crystal; symmetry; system; theory; remark; result
MoTe2 (molybdenum(IV) telluride); P-6m2, hexagonal; Te on the Mo site (Te_Mo), Wyckoff site 2h, x = 1/3, y = 2/3, z = 0.32; r²SCAN+rVV10 with HSE06 band edges; -; "unpaired electrons (charge +1) 1; unpaired electrons (charge 0) 0.00; unpaired electrons (charge -1) 1; unpaired electrons (charge -2) 0.00"
ordered AlSb0.75As0.25; P-43m, cubic; Co atom occupying an Al lattice site (Co_Al), optimal growth conditions for forming the defect; r²SCAN+rVV10 with HSE06 band edges; -; formation energy with Fermi level in mid gap 1.84 eV
MgAl2S4; R-3m; Be on Al's site, in the growth that favours it most; r²SCAN+rVV10 with HSE06 band edges; further charges may be stable; formation energy with Fermi level in mid gap -0.03 eV
Ge1 Nb1 Rh1; F-43m, cubic; N atom occupying a Ge lattice site (N_Ge), optimal growth conditions for forming the defect; r²SCAN with HSE06 band edges; further charges may be stable; "formation energy with Fermi level at valence band top (charge +1) 4.62 eV; formation energy with Fermi level at valence band top (charge 0) 5.84 eV"
α-PbO2-type magnesium difluoride; -; (110) surface, terminated by F over Mg; r2SCAN; -; outer atoms move out from slab middle (F) 0.36 Å
Ni1 Pd2 Te6; P-31m, trigonal; -; HSE06; -; computed layer band gap 0.24 eV
LTT La2NiO4; -; (001) surface, terminated by 2 O over 2 La, from the bulk band edges; r²SCAN+U; -; ionization potential 3.55 eV
ZrO2; Pca21; In on Zr's site, in the growth that favours it most; r²SCAN with HSE06 band edges; further charges may be stable; "formation energy with Fermi level at valence band top (charge +1) 1.41 eV; formation energy with Fermi level at valence band top (charge 0) 2.11 eV; formation energy with Fermi level at valence band top (charge -1) 2.91 eV"